DFT results

r2SCAN with half a core hole predicts that an O atom (of a hydroxyl; neighbours In at 2.11 Å (which has 5 O), Zn at 2.17 Å (4 O), Zn at 2.19 Å (4 O); H at 0.973 Å; 0.97 Å from the defect) at interstitial H (charge +1; as a hydroxyl; nearest metals In at 2.6 Å, Zn at 2.7 Å, Zn at 2.7 Å, Zn at 2.7 Å and Ga at 3.3 Å) in reduced-density amorphous InGaZnO4 (ρ = 5.24 g cm⁻³) (1 eV broadening, energy scale calibrated to ZnO's measured peak) (remark: not checked against measurements; a learned potential made the glass) has a peak cross-section of the O K-edge absorption (the only peak) of 1.77 Mb.